compound; case; method; remark; result
amorphous Ga-Zn oxide (Ga:Zn = 1:5); "Zn atom (neighbours O at 1.89, 1.93, 1.94 and 2.02 Å; nearest metal Ga at 2.95 Å; 3.18 Å from the defect) at an O vacancy (charge +1; the missing O was bonded to 2 Ga and 1 Zn; nearest metals Ga at 1.4 Å, Ga at 1.7 Å, Zn at 2.6 Å, Zn at 3.1 Å and Zn at 3.2 Å)"; LAK on r2SCAN geometries; "a learned potential made the glass; the structure isn't a minimum in HSE06; this form is never the stable one in HSE06"; "s-orbital spin population in the atom's PAW sphere -0.001 electrons; p component of the local spin magnetization in the PAW sphere -0.002 electrons; d component of the site-projected spin magnetisation (PAW sphere) 0.000 electrons"
HiPr-amd adsorbed on Co(0001); HiPr-amd: N,N'-diisopropylacetamidine; detailed balance with unit sticking on rev-vdW-DF2; this method missed its lab check on binding energies; "base-10 logarithm of the desorption rate constant in s⁻¹ at 200 °C 5.0; base-10 logarithm of the desorption rate constant in s⁻¹ at 300 °C 7.7; base-10 logarithm of the desorption rate constant in s⁻¹ at 400 °C 9.6"
adsorbate-free Mo(110); "Cl atom (in Cl2Ti; bonded to Ti, and to Mo of the surface; one of 2 alike) of reacted TiCl4 (split into Cl2Ti (on Mo) and 2 × Cl (on Mo)), at a coverage of 0.89/nm²"; r2SCAN+rVV10; other products may be lower; "bonded Cl–Ti distance 2.34 angstrom; Cl–Mo(surf) bond length 2.58 angstrom; height relative to the topmost heavy atom of the surface before adsorption 2.7 angstrom"
amorphous In-Ga-Zn oxide (In:Ga:Zn = 1:3:2); "In atom (neighbours O at 2.07, 2.07, 2.12, 2.18 and 2.21 Å; nearest metal Zn at 3.03 Å; 4.06 Å from the defect) at an O vacancy (charge +1; the missing O was bonded to 2 In, 1 Ga and 1 Zn; nearest metals In at 1.7 Å, Ga at 1.8 Å, Zn at 2.6 Å, In at 2.6 Å and Ga at 3.7 Å)"; HSE06 on r2SCAN geometries; "not checked against measurements; a learned potential made the glass; this method's Ga and In couplings were 30 to 70% too small in two measured radicals; the isotropic part lacks core polarization; this form is never the stable one in HSE06"; "A_iso(¹¹⁵In) -20.1 MHz; smallest-magnitude principal value of the ¹¹⁵In hyperfine tensor -19.7 MHz; ¹¹⁵In HFCC (intermediate-magnitude principal component) -20.2 MHz; ¹¹⁵In HFCC (largest-magnitude principal component) -20.5 MHz"
wz-Al0.75Sc0.25N with a cation-site Ga concentration of 25%; zero stress, one Al24Sc12Ga12N48 SQS supercell, best unconstrained minimum-energy path found for switching 48 f.u.; HSE06 on r2SCAN+rVV10 geometries; not checked against measurements; polarisation switching barrier 79.5 meV per formula unit
V_S near the a-SiO2/1L-MoS2 interface; 1.5 Å into the monolayer MoS2 from interface 1, total charge +1, reaction: H in the S vacancy → the vacancy + H on a nearby anion; HISS + transition-state theory with a kT/h prefactor; "one path at one site in one model; may include a change elsewhere in the stack; not checked against measurements"; "log10 kf (kf in s⁻¹, ZPE-corrected) at 125 °C -9.4; log10 kf (kf in s⁻¹, ZPE-corrected) at 400 °C -0.1; log10 of the reverse-reaction rate per second with zero-point vibrational energy correction, 125 °C -3.3; log10 of the reverse-reaction rate per second with zero-point vibrational energy correction, 400 °C 3.6"
N_O defect in amorphous InGaZnO4 with a low mass density of 4.75 g cm⁻³; relative to half a molecule each of N2 and O2, electron chemical potential at the CBM, O site with original nearest neighbours Ga at 1.83, 1.85 Å and Zn at 1.90 Å; HSE06 (relaxed in HSE06); "a learned potential made the glass; not checked against measurements, and a related check on crystals missed; one site in one model"; "defect formation energy, q = 0 4.69 eV; defect formation energy, q = -1 4.32 eV"
gas-phase dissociative electron attachment e⁻ + PH(tBu) → PH⁻ + tBu; -; ωB97M-V//ωB97X-D3(BJ); not checked against measurements; Eth (thermochemical, 0 K) 1.59 eV
Ru(hcp)(0001) / a-TiN, about 5 Å, melt-quenched / Ru(hcp)(0001); best of 3 small samples by total energy, bottom/middle/top order, close-packed rows ∥ close-packed rows; r2SCAN + Landauer transport; "this method missed its lab check on sharp joins of pure metals; a learned potential made the glass; the film has reacted with the leads"; "specific resistance (resistance × area) 2.34 fΩ m²; 1 − T̄ (T̄ = mean electron transmission probability) 79.8 %; conductance per area from the Landauer formula 0.3415 ×10¹⁵ S/m²"
a-InGaZnO (In:Ga:Zn = 1:2:1); "O atom (bonded to 1 In and 2 Ga; 2.72 Å from the defect) at an O vacancy holding one H (charge +1; as H on metal; the missing O was bonded to 1 In and 2 Ga; nearest metals Ga at 1.9 Å, In at 2.0 Å, Ga at 2.9 Å, In at 3.1 Å and Zn at 3.3 Å)"; r²SCAN; "not checked against measurements; a learned potential made the glass; includes a lasting rearrangement of the glass; without the cell's charged background, about 0.2 eV higher per unit of positive charge; with the core hole its sign may differ"; "initial-state O 1s core-level binding energy shift relative to the O average in the defect-free film 0.37 eV; initial-state ΔBE(O 1s) vs. the same atom without the defect 0.01 eV"
α-quartz silica; C_i center, ground-state configuration in each charge state; DD-r2SCAN; not checked against measurements; "relaxation volume ΔV_rel of the 0 charge state 19.3 Å3; biaxial strain coefficient of the formation energy, (001) plane, tensile strain positive, charge state q = 0 -81 meV/%; strain derivative of the defect formation energy for uniaxial stress along [100] (tensile strain positive), charge state 0, minimum over defect orientations -68 meV/%; dE_f/dε for uniaxial stress ∥ [100] (ε > 0 in tension, q = 0, max. over orientations) -13 meV/%"
AlN(10-10) + 13.0 F/nm² (adsorbed on the bare surface); 0.93 nm² surface cell; r2SCAN+rVV10; "a rebuilt layer, which a real surface needn't reach; not fully relaxed"; "mean QTAIM (Bader) atomic charge of added F bonded to 2 Al -0.91 e; mean F-Al bond length for added fluorine bonded to 2 Al 1.811 angstrom"
rutile germanium dioxide; N_i center, μi = μi(pure element) for every species; r2SCAN with HSE06 band edges; "a lower state may be missing; not checked against measurements"; "energy of defect formation with the Fermi level at the gap centre 6.42 eV; most stable charge state with the Fermi level at midgap 0.00 e"
clean (10-10) facet of wurtzite-phase ZnO; "reaction MoO2Cl* → MoO2* + Cl* (further dissociation; following MoO2Cl2 → MoO2Cl* + Cl*; the grafted Mo is bonded to two O of the surface), 1.34 nm² surface cell"; transition-state theory on rev-vdW-DF2//r2SCAN+rVV10; not checked against measurements; "common logarithm of the reaction rate constant over the barrier (s⁻¹) at T = 100 °C 7.4; common logarithm of the reaction rate constant over the barrier (s⁻¹) at T = 200 °C 8.6; common logarithm of the reaction rate constant over the barrier (s⁻¹) at T = 300 °C 9.5; common logarithm of the reaction rate constant over the barrier (s⁻¹) at T = 400 °C 10.0"
beta-gallium oxide; H_i-N_O complex, charge 0, at a 3-fold site of O, Cs symmetry, local vibrational mode: the 3rd highest of 3, a bend or wag of H across its bond to N; r²SCAN; -; "harm. freq. 1194 1/cm; harmonic frequency with the defect's H replaced by D 891 1/cm; ν̃_harm (¹⁴N → ¹⁵N at the defect's N) 1192 1/cm"
gaseous Ta(SiH2Cl)(CH3)3Cl; -; ωB97X-D3(BJ); -; dipole moment 0.25 D